Simulation summary

crystal, case, functional, remark, result
regular Ga atom (as a self-trapping site) near the interface of amorphous HfO2 on amorphous InGaZnO4, "at a depth of 6.4 Å in amorphous InGaZnO₄ from interface 1, 4-fold coordinated by O", HSE06, one site in one model, net spin moment of the cell at charge 0 0.00 μ_B
O adatom on free-standing monolayer InSe, -, HSE06, "the same atoms are lower as another defect; such sites, shapes and spins missed their lab check", "N_↑ − N_↓ (q = +2) 0.0 μ_B; d(O–Se) to the nearest neighbour at q = +2 1.79 angstrom; O height above the top atomic layer in charge state +2 0.83 angstrom; O Bader charge, charge state +2 -1.05 e; N_↑ − N_↓ (q = +1) 1 μ_B; d(O–Se) to the nearest neighbour at q = +1 1.74 angstrom"
N_O + H near the interface of amorphous HfO₂ on amorphous InGa₃Zn₂O₈, at a depth of 6.4 Å in amorphous InGa₃Zn₂O₈ from interface 1, HSE06, one site in one model; its depth differs with its charge, net spin moment of the cell at charge +2 0.00 μ_B
interstitial C near the interfaces of SiO₂ on 4H-SiC(0001) and (000-1), "interface 1 of 4H-SiC(0001) (Si face) with SiO₂, 4.2 Å into the 4H-SiC, 1 C + 2 Si neighbours bonded for q = +2, 1 C + 3 Si for q = -2", HSE06, one site in one model, "net spin moment of the cell at charge +2 0.00 μ_B; minimum bond length at the C atom (C–C bond), charge state +2 1.253 angstrom; partial charge of the carbon atom from intrinsic atomic orbitals, charge state +2 -0.26 e"
N dangling bond (backed by two Ga and one Al) with O in place of the N near the interface of Al2O3 on Al0.25Ga0.75N(0001), "depth 1.3 Å in the Al₀.₂₅Ga₀.₇₅N, N-polar (0001̄) face against Al₂O₃, interface 2", HSE06, one site in one model, "net spin moment of the cell at charge 0 0.00 μ_B; nearest-neighbor distance of the O atom, to Al, charge state 0 1.815 angstrom; partial charge of the oxygen atom from intrinsic atomic orbitals, charge state 0 -0.79 e"
one B atom on free-standing pristine monolayer h-BN, where it lands, r2SCAN+rVV10, -, total spin moment M_s 1 μ_B
substitutional defect Nb_W in an unsupported 2H-WS₂ sheet one monolayer thick, -, HSE06, "such sites, shapes and spins missed their lab check", "N_↑ − N_↓ (q = +1) 0.0 μ_B; d(Nb–S) to the nearest neighbour at q = +1 2.41 angstrom; Nb Bader charge, charge state +1 1.71 e; N_↑ − N_↓ (q = 0) 1 μ_B; d(Nb–S) to the nearest neighbour at q = 0 2.42 angstrom; Nb Bader charge, charge state 0 1.70 e"
substitutional defect Ga_W in an unsupported 2H-WSe₂ sheet one monolayer thick, -, HSE06, "such sites, shapes and spins missed their lab check", "N_↑ − N_↓ (q = -2) 1 μ_B; d(Ga–Se) to the nearest neighbour at q = -2 2.51 angstrom; Ga Bader charge, charge state -2 1.18 e"
interstitial O near the interface of amorphous Al2O3 on amorphous InGaZn4O7, "5.4 Å into the amorphous Al2O3 from interface 2, bonded to 1 O at charge +2, bonded to 4 Al at charge -2", HSE06, one site in one model, "net spin moment of the cell at charge +1 1 μ_B; minimum bond length at the O atom (O–O bond), charge state +1 1.3 angstrom; partial charge of the oxygen atom from intrinsic atomic orbitals, charge state +1 -0.20 e; largest Hirshfeld atomic magnetic moment, on O, in charge state +1 0.46 μ_B"
an N vacancy near the interface of SiO2 on the polar faces of GaN, "5.9 Å into the GaN from interface 2, the N face, (000-1), of GaN against SiO2, at a site bonded to 4 Ga", HSE06, one site in one model, "net spin moment of the cell at charge +2 1 μ_B; closest Ga–Ga distance across the vacancy at charge +2 3.47 angstrom; largest Hirshfeld atomic magnetic moment, on Ga, in charge state +2 0.15 μ_B"
I on S's site in free-standing monolayer 2H-MoS2, -, HSE06, "such sites, shapes and spins missed their lab check", "N_↑ − N_↓ (q = +1) 0.0 μ_B; d(I–Mo) to the nearest neighbour at q = +1 2.74 angstrom; I Bader charge, charge state +1 -0.12 e; N_↑ − N_↓ (q = 0) 1 μ_B; d(I–Mo) to the nearest neighbour at q = 0 2.80 angstrom; I Bader charge, charge state 0 -0.21 e"
K adatom on free-standing phosphorene, -, HSE06, "such sites, shapes and spins missed their lab check", "N_↑ − N_↓ (q = +1) 0.0 μ_B; d(K–P) to the nearest neighbour at q = +1 3.28 angstrom; K height above the top atomic layer in charge state +1 2.64 angstrom; K Bader charge, charge state +1 0.90 e; N_↑ − N_↓ (q = 0) 1 μ_B; d(K–P) to the nearest neighbour at q = 0 3.22 angstrom"
SiO₂/Si(001) interface (model 3), "Si dangling bond (backed by three Si, a model of the Pb1 centre) with added F near the interface, depth in Si = 1.1 Å, relative to interface 1", HSE06, one site in one model, "net spin moment of the cell at charge 0 0.00 μ_B; nearest-neighbor distance of the F atom, to Si, charge state 0 1.611 angstrom; partial charge of the fluorine atom from intrinsic atomic orbitals, charge state 0 -0.54 e"
an O vacancy near the interface of amorphous HfO2 on amorphous Al2O3, "1.7 Å into the amorphous HfO2 from interface 2, at a site bonded to 1 Al + 2 Hf", HSE06, one site in one model; the carrier is trapped on other atoms nearby, "net spin moment of the cell at charge +1 1 μ_B; shortest Al–Hf separation across the vacancy, charge state +1 3.37 angstrom; largest Hirshfeld atomic magnetic moment, on Hf, in charge state +1 0.35 μ_B"
an N dangling bond (backed by two Si) with added H near the interface of Si3N4 on Si(001), 4.4 Å into the amorphous Si3N4 from interface 1, HSE06, one site in one model, net spin moment of the cell at charge 0 0.00 μ_B
V_O + N near the interface of a-Al₂O₃ on a-InGaZnO₄, at a depth of 0.2 Å in amorphous InGaZnO₄ from interface 1, HSE06, one site in one model, "net spin moment of the cell at charge +3 2 μ_B; nearest-neighbor distance of the N atom, to O, charge state +3 1.222 angstrom; partial charge of the nitrogen atom from intrinsic atomic orbitals, charge state +3 -0.27 e; largest Hirshfeld atomic magnetic moment, on N, in charge state +3 0.85 μ_B"